Computed values

Q: What does HISS give for SrY2Ag2Au [I4mm]?
A: The calculated VBM–CBM gap is 0.00 eV.

Q: What does GGA-PBEsol give for Ga₂PbSnSr₃ [Imm2]?
A: The compression modulus is 38 GPa.

Task: estimate the HSE result for HfNb₄Ta₃ [P4/mmm].
Answer: enthalpy of formation 0.06 eV/atom

Task: estimate the GGA-PBEsol result for LaScZn4 [P6/mmm].
Answer: in-plane ρ0 × λ (⊥ c) 13.98 10⁻¹⁶ Ω m², ρλ along the c-axis 15.71 10⁻¹⁶ Ω m², Hill-averaged Poisson ratio 0.283, isotropic aggregate VP 4.470 km/s, aggregate shear-wave velocity VS 2.457 km/s and θD^el 302.8 K